First-principles data

[BEEF-vdW] Sr₂Zn₄Ga₃Ge (#21), Al incorporated on the Ga sublattice (Al_Ga) (4-fold site), 1/9 substitution: average DOS within approximately ±0.4 eV of the Fermi level = 0.357 states/eV per atom
[PBEsol] (0 0 1) Pt₅NiCu₆ surface (#71), thickness t = 11.4 Å: average DOS within approximately ±0.2 eV of the Fermi level = 1.069 states/eV per atom, spin polarization near EF = -26.02 %, largest on-site spin moment = 0.376 μ_B
[GW (G₀W₀@r²SCAN)] TeS (#1), Se incorporated on the S sublattice (Se_S) (site 3 of 3), 1/12 substitution: calculated largest energy gap near the Fermi level = 1.049 eV, calculated energy gap between occupied and unoccupied states = 1.049 eV
[LDA] LaYIn6 (P4/mmm), Al substituting for In (next to 8 In, 2 La and 2 Y), 1 in 24: average DOS within approximately ±0.4 eV of the Fermi level = 0.450 states/eV per atom